formula & case & theory & remark & shortest adsorbate–surface P–Al distance [Å] & largest-magnitude change in P-H bond length on adsorption (signed) [Å] \\
\hline
PH₃ on the bare surface of amorphous Al₂O₃ & adsorbed without dissociation, 0.90/nm² & r2SCAN+rVV10 & one small patch, and a learned potential made the glass & 2.58 & -0.014 \\